Calculated properties

crystal; space group; method; volume per atom [Å³/atom]
Y2Sc2InN5; C2/m, #12; MACE-MPA-0 (machine-learned potential); 13.1